Calculated properties

Mg2Zn3SSe4 in R3m by PET-OMat-S (machine-learned potential) -> volume 24.2 Å3/atom
TaMo2Pt in P4_2/mmc, #131 by MACE-MPA-0 (machine-learned potential) -> volume 16.2 Å3/atom